First-principles data

r2SCAN meta-GGA gives SrHfCu4Al2 (P-6m2) a ⟨ε2^inter⟩ (800–2500 nm) of 29.
r2SCAN meta-GGA gives Hf3NiSi3 (C2/m) a ⟨ε2^inter⟩ (800–2500 nm) of 34.
r2SCAN meta-GGA gives Sc2WAl3 (P63/mmc) a ⟨ε2^inter⟩ (800–2500 nm) of 36.
r2SCAN meta-GGA gives HfPd2Al5 (I4/mmm) a ⟨ε2^inter⟩ (800–2500 nm) of 27.
r2SCAN meta-GGA predicts that BaIr2Ga9 (P6/mmm) has a ⟨ε2^inter⟩ (800–2500 nm) of 16.
r2SCAN meta-GGA gives Sr3In3Ga2 (Cmcm) a ⟨ε2^inter⟩ (800–2500 nm) of 23.
r2SCAN meta-GGA predicts that La2Rh4ZnP3 (P-4m2) has a ⟨ε2^inter⟩ (800–2500 nm) of 28.
r2SCAN meta-GGA gives Ir2InB2 (I4/mmm) a ⟨ε2^inter⟩ (800–2500 nm) of 18.
r2SCAN meta-GGA gives niobium monosulfide (NbS) (Pnma) a ⟨ε2^inter⟩ (800–2500 nm) of 29.
r2SCAN meta-GGA gives HfTa2Ru3 (P4/mmm) a ⟨ε2^inter⟩ (800–2500 nm) of 29.
r2SCAN meta-GGA gives SrRuRhP2 (I-4m2) a ⟨ε2^inter⟩ (800–2500 nm) of 12.
r2SCAN meta-GGA gives RhIr (R-3m) a ⟨ε2^inter⟩ (800–2500 nm) of 62.
r2SCAN meta-GGA gives CaPd7Sb2 (I4/mmm) a ⟨ε2^inter⟩ (800–2500 nm) of 34.
r2SCAN meta-GGA predicts that CaPdAlGe2 (I-4m2) has a ⟨ε2^inter⟩ (800–2500 nm) of 13.
r2SCAN meta-GGA predicts that La2Pt3SnSi4 (P-4m2) has a ⟨ε2^inter⟩ (800–2500 nm) of 26.
r2SCAN meta-GGA predicts that Ba2ZnSi3 (Fmmm) has a ⟨ε2^inter⟩ (800–2500 nm) of 13.